Calculations on B1 Ca1 O3 Sb1 Sr2 in P6<sub>3</sub>/mmc, no. 194 with r²SCAN yield a bulk modulus of 59 GPa.
With r²SCAN, we obtain for B1 Be1 S7 Y3 in P6<sub>3</sub>, no. 173 a bulk modulus of 60 GPa.